First-principles data

Within one-shot HSE06 on r2SCAN+rVV10 orbitals and geometries, a freestanding (101)-oriented tetragonal HfO₂ (P42/nmc) thin film with a thickness of 6 cation layers (indexed on a 3.6 × 3.6 × 5.2 Å cell, 1×2 cell, bare, doped with 2 Y for Hf and 1 O vacancy per 89 Å² cell, dopants in the outermost cation layer) (remark: not checked against measurements; the doped film is only metastable) is found to have a solution energy E_sol with respect to C-type Y₂O₃ and monoclinic HfO₂ of -1.116 eV per Y.